Crystal; System; Theory; Result
layered hexagonal ZnO alloyed with Mg (16.7% of the cation sublattice), flat layers imposed; clamped to the wurtzite phase's (0001) plane at +1% biaxial strain, one quasi-random Zn40Mg8O48 cell; r2SCAN+rVV10; "average Bader charge per Zn atom 1.30 e; average Bader charge per Mg atom 1.74 e; average Bader charge per O atom -1.37 e"
tetragonal (P42/nmc) ZrO2 with Zn on 3.12% of the cation sites and compensating vacancies on 1.56% of the O sites; clamped to the polar phase's (001) plane at 0% biaxial strain, in its own lowest orientation, one quasi-random Zr31ZnO63 cell; r2SCAN+rVV10; "average Bader charge per Zn atom 1.35 e; average Bader charge per Zr atom 2.69 e; average Bader charge per O atom -1.35 e"
Pca2₁ Hf0.5Zr0.5O2 with 3.12% Zn on cation sites, compensated by vacancies on 1.56% of O sites; (001) film at -2% biaxial strain, one quasi-random Zr16Hf15ZnO63 cell; r2SCAN+rVV10; "average Bader charge per Zn atom 1.37 e; average Bader charge per Hf atom 2.72 e; average Bader charge per Zr atom 2.68 e; average Bader charge per O atom -1.35 e"
layered hexagonal (held flat) ZnO with Mg on 50% of the cation sites; clamped to the wurtzite phase's (0001) plane at -1% biaxial strain, one quasi-random Zn24Mg24O48 cell; r2SCAN+rVV10; "average Bader charge per Zn atom 1.29 e; average Bader charge per Mg atom 1.73 e; average Bader charge per O atom -1.51 e"
B3-type ZnO with Mg at 66.7% cation-site occupancy; stress-free, one quasi-random Mg32Zn16O48 cell; r2SCAN+rVV10; "average Bader charge per Zn atom 1.25 e; average Bader charge per Mg atom 1.73 e; average Bader charge per O atom -1.57 e"
wurtzite ZnS with Cd on 25% of the cation sites; stress-free, one quasi-random Zn36Cd12S48 cell; r2SCAN+rVV10; "average Bader charge per Zn atom 0.97 e; average Bader charge per Cd atom 0.93 e; average Bader charge per S atom -0.96 e"
sphalerite-type ZnO with Li and In occupying 8.33% and 8.33% of the cation sublattice, respectively; stress-free, one quasi-random Zn40Li4In4O48 cell; r2SCAN+rVV10; "average Bader charge per Zn atom 1.28 e; average Bader charge per In atom 1.81 e; average Bader charge per Li atom 0.89 e; average Bader charge per O atom -1.29 e"
layered hexagonal ZnO alloyed with Mg (16.7% of the cation sublattice), flat layers imposed; stress-free, one quasi-random Zn40Mg8O48 cell; r2SCAN+rVV10; "average Bader charge per Zn atom 1.31 e; average Bader charge per Mg atom 1.74 e; average Bader charge per O atom -1.38 e"